Calculations on a Ga atom (bonded to 5 O; to 6 O without the defect; 2.25 Å from the defect) at an O vacancy (charge 0; the missing O was bonded to 2 In, 1 Ga and 1 Zn; nearest metals In at 1.8 Å, Zn at 1.9 Å, Ga at 2.2 Å, In at 2.7 Å and Zn at 3.2 Å) in InGaZnO4 in the amorphous state with r2SCAN (remark: such values missed their lab check; a learned potential made the glass) yield a C_Q(⁷¹Ga) of 20.0 MHz and an electric field gradient asymmetry parameter of 0.07.

Calculations on a Ga atom (bonded to 4 O; 3.97 Å from the defect) at interstitial H (charge +1; as a hydroxyl; nearest metals In at 2.7 Å, Ga at 2.9 Å, In at 2.9 Å, Ga at 3.2 Å and Ga at 3.3 Å) in a-In–Ga–Zn–O with cation ratio In:Ga:Zn = 1:2:1 with r2SCAN (remark: such values missed their lab check; a learned potential made the glass; includes a lasting rearrangement of the glass; the sign means little, as η is near 1) yield a C_Q(⁷¹Ga) of 17.5 MHz and an electric field gradient asymmetry parameter of 0.98.

With LAK on r2SCAN geometries, we obtain for a Ga atom (bonded to 4 O; 3.87 Å from the defect) at an O vacancy (charge +2; the missing O was bonded to 1 In and 2 Ga; nearest metals Ga at 2.0 Å, In at 2.4 Å, Ga at 2.5 Å, Ga at 3.4 Å and Ga at 3.7 Å) in amorphous indium-gallium oxide (1:5 In:Ga) (remark: such values missed their lab check; a learned potential made the glass; the structure isn't a minimum in HSE06; includes a lasting rearrangement of the glass; the sign means little, as η is near 1) a C_Q(⁷¹Ga) of 21.7 MHz.

With LAK on r2SCAN geometries, we obtain for a Ga atom (bonded to 4 O at 1.82 to 1.86 Å) (the lower in coupling of 2 such) in amorphous gallium-zinc oxide (2:1 Ga:Zn) (undefected host, quenched structure no. 1) (remark: such values missed their lab check; a learned potential made the glass) a C_Q(⁷¹Ga) of -6.1 MHz.